Computed values

r²SCAN+rVV10 on rescaled r²SCAN geometries run on Ni₂Al₃ (P3̄m1), one Cl atom captured by the Ni monovacancy, Cl next to 4 Al (remark: not checked against measurements; the lowest interstitial has a host atom off its site, which may take a high barrier to reach; in the undisturbed crystal it would dissolve less, bind to vacancies much more strongly and perhaps move faster) finished: binding energy of interstitial Cl to the vacancy (positive if they attract, without zero-point energy) = 1.47 eV, binding energy of interstitial Cl to the vacancy (positive if they attract, with zero-point energy from r2SCAN) = 1.48 eV
DFT-r2SCAN run on molybdenum disilicide (I4/mmm), one Cl atom captured by the Mo monovacancy, Cl next to 5 Si (remark: not checked against measurements) finished: binding energy of interstitial Cl to the vacancy (positive if they attract, without zero-point energy) = 5.82 eV, binding energy of interstitial Cl to the vacancy (positive if they attract, with zero-point energy) = 5.84 eV
DFT-r2SCAN run on tantalum disilicide (P6₂22), one Cl atom captured by the Ta monovacancy, Cl next to 5 Si and 1 Ta (remark: not checked against measurements) finished: binding energy of interstitial Cl to the vacancy (positive if they attract, without zero-point energy) = 4.17 eV, binding energy of interstitial Cl to the vacancy (positive if they attract, with zero-point energy) = 4.17 eV
RPBE on rescaled r²SCAN geometries run on RuO2 (P42/mnm), Cl trapped at a vacancy of Ru, Cl next to 1 O (remark: not checked against measurements; run without spin, though r2SCAN would give the crystal moments) finished: binding energy of interstitial Cl to the vacancy (positive if they attract, without zero-point energy) = 2.53 eV, binding energy of interstitial Cl to the vacancy (positive if they attract, with zero-point energy from r2SCAN) = 2.54 eV